an O vacancy in amorphous InGaZnO4 (cooled at 3 K/ps), 168-atom sample no. 2 by HISS + transition-state theory with r2SCAN prefactors (remark: a learned potential made the glass; not checked against measurements; corrected for the glass's own relaxation) => log10 of the defect's diffusivity in cm²/s (charge +2, at 100 °C) -23.8
an O vacancy in amorphous In-Ga-Zn oxide (In:Ga:Zn = 1:2:1), 171-atom sample no. 3 by HSE06 + transition-state theory with r2SCAN prefactors (remark: a learned potential made the glass; not checked against measurements; corrected for the glass's own relaxation) => log10 of the defect's diffusivity in cm²/s (charge +2, at 100 °C) -22.3